DFT results

| Formula | Space group | System | Theory | Remark | Result |
|---|---|---|---|---|---|
| tetragonal RbNaPo | P4/nmm | - | r²SCAN | doubtful | hole conductivity effective mass (directional harmonic mean) 0.968 m_e |
| tetragonal gadolinium orthoarsenate | I4_1/a | - | HSE12 | - | hole conductivity effective mass (directional harmonic mean) 1.741 m_e; maximum atom-resolved spin moment 6.956 μB |
| NaSbO3 | Cmcm | +2% uniaxial strain along [010] | LAK | doubtful | hole conductivity effective mass (directional harmonic mean) 1.518 m_e |
| trigonal zirconium molybdate | P-3m1 | under 1.5 GPa pressure | LDA | - | hole conductivity effective mass (directional harmonic mean) 2.444 m_e |